Calculated properties

AlGaY2N4 in No. 10, on the lattice of Y2ScAlN4 by PBEsol (remark: without LO-TO splitting) => highest-frequency Γ mode without LO–TO splitting 577 cm-1